Calculated properties

1. monoclinic IrCu5Al4 intermetallic (space group C2/m, no. 12): PET-OMat-S (machine-learned potential) bulk modulus 121 GPa
2. rhombohedral cadmium dichloride (space group R-3m, no. 166), neutral Cl vacancy, 48-atom supercell: DFT-LDA (remark: doubtful) net spin moment of the cell 0.000 μB, largest spin moment on one atom 0.000 μB
3. FeSi-type ruthenium monosilicide (space group P2_13, no. 198), P at the Si position, on 1 of 16 sublattice sites: PET-OMAD-S (machine-learned potential) substitution energy 0.26 eV
4. (110) CsCl-type caesium iodide surface, 12.7 Å thin film: DFT (r2SCAN) (remark: doubtful: it includes the strain energy of another functional's geometry) surface energy 0.13 J/m²
5. cubic SrPtSi (strontium platinum silicide) (space group P2_13, no. 198): DFT (PBEsol) density of states within about 0.4 eV of the Fermi level 0.253 states/eV per atom
6. tetragonal SrIn2Ag intermetallic (space group P4/mmm, no. 123): DFT (PBEsol) volume 24.6 Å³ per atom
7. TaNbAsP (space group Imm2), (100) surface, 8.4 Å film: optB88-vdW density of states within about 0.2 eV of the Fermi level 0.604 states/eV per atom
8. lanthanum metal, thin film exposing the (0001) face, thickness ~9 Å, Ca replacing the outermost La atoms: DFT (PBE) (remark: doubtful: the average over energy may be far from the value at the Fermi level itself, and can even change the other way) density of states within about 0.2 eV of the Fermi level 2.426 states/eV per atom
9. CsKBr2 (cesium potassium bromide), thin film exposing the (11-20) face, thickness ~7 Å, Rb replacing the outermost Cs atoms: DFT (PBE) theoretical band gap 3.80 eV
10. orthorhombic VPtNi intermetallic (space group Imm2, no. 44): DFT (PBE) lattice constant a 2.689 Å, lattice constant b 3.657 Å, lattice constant c 8.026 Å, density 12.82 g/cm³, mean distance to the nearest neighbour 2.606 Å, shortest distance between two atoms 2.594 Å
11. rhombohedral BiSbSe3 (space group R3m, no. 160), two-dimensional (2D) nanosheet, 2-layer: hybrid DFT (HSE06) (remark: doubtful) electron affinity 4.89 eV
12. NaLiTaNbO6 (space group R3): DFT (PBE) transverse speed of sound in a polycrystal 3.169 km/s, elastic Debye temperature 462.5 K
13. Nb3Se2S4 (space group P1): PBE+D3(BJ) energy of mixing from NbSe2 and NbS2 in the R3m structure -1.602 meV/atom
14. MnP-type ZrTe (space group Pnma), (010) surface, 9.3 Å film: DFT (PBE) (remark: doubtful: it includes the strain energy of another functional's geometry) surface energy 0.95 J/m²
15. tetragonal LaAgAl3 intermetallic (space group I4mm, no. 107), (100)-oriented surface, 6.6 Å thin film: DFT-LDA density of states within about 0.2 eV of the Fermi level 0.573 states/eV per atom
16. tetragonal In2AsP (space group P-4m2, no. 115): PBE+D3(BJ) volume 27.0 Å³ per atom